DFT results

triclinic Cr1 O7 P1 V1 (space group P1)
functional: r²SCAN+U
maximum on-site magnetic moment: 1.72 μB
spontaneous magnetization: 0.20 T
energy of the lowest non-ferromagnetic order relative to the ferromagnetic state: 5 meV per magnetic atom

CsRbNa4O3 (space group I4mm)
functional: r2SCAN meta-GGA
net magnetic moment μ: 0.00 μB/atom

LiNbN2 (space group P63/mmc)
functional: r2SCAN meta-GGA
mean atomic volume: 10.6 Å3/atom

KNbVF6 (space group Pmmm)
functional: r²SCAN+U+rVV10
mean atomic volume: 15.8 Å3/atom